Simulation summary

Q: What does EAM (force field) give for NiAu7 (Fm-3m) (remark: without LO-TO splitting)?
A: The ω_max(Γ) is 137 1/cm.

Q: What does LAK give for InGa4AlNSb5 (Cm)?
A: The density of states N(E) averaged over approximately E_F ± 0.4 eV is 0.115 states/eV per atom.

Q: What does SCAN give for Ba2Mg3CdSb4 (C222)?
A: The CBM effective mass is 0.29 mₑ.

Q: What does DFT-r2SCAN give for Ti2Se3 (R-3c) ((0001) plane strained biaxially by -0.5%)?
A: The volume is 20.6 Å³ per atom.

Q: What does GAM give for B2 WMo?
A: The formation enthalpy is -0.01 eV/atom.

Q: What does DFT-PBEsol give for ScSbS2 (P1)?
A: The bulk modulus is 40 GPa.

Task: estimate the r2SCANh result for YSbO4 (I41/amd).
Answer: calculated band gap E_g 4.08 eV

Q: What does LAK give for Ge2In2S5 (P-3m1) (remark: doubtful: it includes the strain energy of another functional's geometry)?
A: The formation enthalpy is -0.50 eV/atom.